First-principles data

compound	space group	theory	result
scandium molybdenum oxide ScMo₂O₆	P2₁	r2SCAN+U shifted to the HSE06 gap	index of refraction at 8° to the a-axis for a wavelength of 589 nm 2.56; index of refraction at 589 nm almost perpendicular to the ab-plane 2.68; index of refraction for b-polarized light (589 nm) 3.01
CoReF6	R-3	r2SCAN+U shifted to the HSE06 gap	index of refraction at 589 nm for light polarized perpendicular to the c-axis 1.62; index of refraction for c-polarized light (589 nm) 1.63
rubidium titanium fluoride Rb₂TiF₅	Immm	r2SCAN+U shifted to the HSE06 gap	refractive index for 589 nm light polarised parallel to the a-axis 1.44; index of refraction for b-polarized light (589 nm) 1.46; index of refraction for c-polarized light (589 nm) 1.46
C16H24Br2N4O2S2	P-1	r2SCAN+rVV10 shifted to the HSE06 gap	index of refraction at 8° to the a-axis for a wavelength of 589 nm 1.71; index of refraction at 589 nm for light polarized 20° from the c-axis 1.82; refractive index at 589 nm for light polarized at 37° to b 1.94
rubidium iron sulfide Rb₃FeS₃	Cmce	r2SCAN+rVV10 shifted to the HSE06 gap	refractive index for 589 nm light polarised parallel to the a-axis 2.19; index of refraction for b-polarized light (589 nm) 2.04; index of refraction for c-polarized light (589 nm) 2.09
Ag3RhF6	Fmmm	r2SCAN shifted to the HSE06 gap	refractive index for 589 nm light polarised parallel to the a-axis 1.81; index of refraction for b-polarized light (589 nm) 1.97; index of refraction for c-polarized light (589 nm) 1.80
barium bismuth ruthenium oxide BaBiRuO₆	P312	r2SCAN shifted to the HSE06 gap	index of refraction at 589 nm for light polarized perpendicular to the c-axis 3.03; index of refraction for c-polarized light (589 nm) 2.23
AsBr₅Fr₂	I4mm	r2SCAN+rVV10 shifted to the HSE06 gap	index of refraction at 589 nm for light polarized perpendicular to the c-axis 2.13; index of refraction for c-polarized light (589 nm) 1.87
Cs2Ca(SeO3)2	R-3m	r2SCAN shifted to the HSE06 gap	index of refraction at 589 nm for light polarized perpendicular to the c-axis 1.82; index of refraction for c-polarized light (589 nm) 1.69
lithium scandium zirconium selenide Li₃Sc₃ZrSe₈	R-3m	r2SCAN shifted to the HSE06 gap	index of refraction at 589 nm for light polarized perpendicular to the c-axis 3.32; index of refraction for c-polarized light (589 nm) 2.79
C₁₂H₂₁NO	P-1	r2SCAN+rVV10 shifted to the HSE06 gap	index of refraction at 589 nm for light polarized 39° from the c-axis 1.57; index of refraction at 589 nm for light polarized 52° from the c-axis 1.57; refractive index at 589 nm for light polarized at 44° to b 1.65
barium yttrium fluoride Ba₃Y₂F₁₂	P4/mbm	r2SCAN shifted to the HSE06 gap	index of refraction at 589 nm for light polarized perpendicular to the c-axis 1.54; index of refraction for c-polarized light (589 nm) 1.55
BrEuO₃Ti	C2/m	r2SCAN shifted to the HSE06 gap	index of refraction at 589 nm for light polarized 30° from the c-axis 2.17; index of refraction for b-polarized light (589 nm) 2.29; index of refraction at 14° to the a-axis for a wavelength of 589 nm 2.32
bismuth manganese aluminum oxide BiMnAlO₅	Pbam	r2SCAN+U shifted to the HSE06 gap	refractive index for 589 nm light polarised parallel to the a-axis 2.44; index of refraction for b-polarized light (589 nm) 2.55; index of refraction for c-polarized light (589 nm) 2.51
C₁₉H₁₆BrOP	P2₁	r2SCAN+rVV10 shifted to the HSE06 gap	index of refraction at 589 nm for light polarized 39° from the c-axis 1.80; index of refraction at 35° to the a-axis for a wavelength of 589 nm 1.89; index of refraction for b-polarized light (589 nm) 1.92
thallium tin chloride TlSn₂Cl₅	I4/mcm	r2SCAN+rVV10 shifted to the HSE06 gap	index of refraction at 589 nm for light polarized perpendicular to the c-axis 2.34; index of refraction for c-polarized light (589 nm) 2.24
silver magnesium chloride AgMg₃Cl₈	C2/m	r2SCAN+rVV10 shifted to the HSE06 gap	refractive index at 589 nm for light polarized at 32° to b 1.38; index of refraction at 32° to the a-axis for a wavelength of 589 nm 1.32; index of refraction at 589 nm for light polarized 46° from the c-axis 1.62
ordered Sr₃Sb₀.₅P₁.₅	P2₁/m	r2SCAN+rVV10 shifted to the HSE06 gap	index of refraction for b-polarized light (589 nm) 3.07; index of refraction at 589 nm for light polarized 25° from the c-axis 3.36; index of refraction at 42° to the a-axis for a wavelength of 589 nm 3.65
C₈H₇BrO₂	P2₁	r2SCAN+rVV10 shifted to the HSE06 gap	index of refraction at 37° to the a-axis for a wavelength of 589 nm 1.64; index of refraction for b-polarized light (589 nm) 1.86; index of refraction at 589 nm for light polarized 42° from the c-axis 2.13
CsVOF4	Pnma	r2SCAN shifted to the HSE06 gap	refractive index for 589 nm light polarised parallel to the a-axis 1.70; index of refraction for b-polarized light (589 nm) 1.61; index of refraction for c-polarized light (589 nm) 1.65
Rb2ThF6	P-62m	r2SCAN shifted to the HSE06 gap	index of refraction at 589 nm for light polarized perpendicular to the c-axis 1.51; index of refraction for c-polarized light (589 nm) 1.52
CuRuO3F	P-1	r2SCAN shifted to the HSE06 gap	refractive index at 589 nm for light polarized at 20° to b 2.89; index of refraction at 24° to the a-axis for a wavelength of 589 nm 3.37; index of refraction at 589 nm for light polarized 15° from the c-axis 3.48
potassium bismuth indium oxide K₄BiIn₃O₈	R-3m	r2SCAN shifted to the HSE06 gap	index of refraction at 589 nm for light polarized perpendicular to the c-axis 2.09; index of refraction for c-polarized light (589 nm) 1.97
Ag2ZnSeBr2	Cmc21	r2SCAN+rVV10 shifted to the HSE06 gap	refractive index for 589 nm light polarised parallel to the a-axis 2.24; index of refraction for b-polarized light (589 nm) 2.30; index of refraction for c-polarized light (589 nm) 2.35
cesium rubidium mercury fluoride CsRb₂HgF₆	P2₁/c	r2SCAN shifted to the HSE06 gap	index of refraction at 589 nm for light polarized 54° from the c-axis 1.66; index of refraction for b-polarized light (589 nm) 1.71; index of refraction at 20° to the a-axis for a wavelength of 589 nm 1.77
aluminum sulfide Al₂S₃	R-3c	r2SCAN shifted to the HSE06 gap	index of refraction at 589 nm for light polarized perpendicular to the c-axis 2.62; index of refraction for c-polarized light (589 nm) 2.65
GdLiPo₂	R-3m	r2SCAN+rVV10 shifted to the HSE06 gap	index of refraction at 589 nm for light polarized perpendicular to the c-axis 3.94; index of refraction for c-polarized light (589 nm) 3.49
BiGeS₃Tl	P2₁/m	r2SCAN+rVV10 shifted to the HSE06 gap	index of refraction at 589 nm for light polarized 6° from the c-axis 3.87; n(589 nm) nearly ⊥ bc 4.11; index of refraction for b-polarized light (589 nm) 4.61
strontium manganese aluminum oxide Sr₂MnAlO₅	Ima2	r2SCAN+U shifted to the HSE06 gap	refractive index for 589 nm light polarised parallel to the a-axis 1.82; index of refraction for b-polarized light (589 nm) 2.04; index of refraction for c-polarized light (589 nm) 2.00
silver ruthenium oxide Ag₂RuO₄	Pnma	r2SCAN shifted to the HSE06 gap	refractive index for 589 nm light polarised parallel to the a-axis 3.41; index of refraction for b-polarized light (589 nm) 3.72; index of refraction for c-polarized light (589 nm) 3.25
actinium aluminum chromium oxide AcAl₂CrO₆	C2/c	r2SCAN+U shifted to the HSE06 gap	index of refraction at 7° to the a-axis for a wavelength of 589 nm 1.85; index of refraction for b-polarized light (589 nm) 1.88; index of refraction at 589 nm almost perpendicular to the ab-plane 1.88
B₂GdO₆Rb₃	P-3m1	r2SCAN shifted to the HSE06 gap	index of refraction at 589 nm for light polarized perpendicular to the c-axis 1.69; index of refraction for c-polarized light (589 nm) 1.65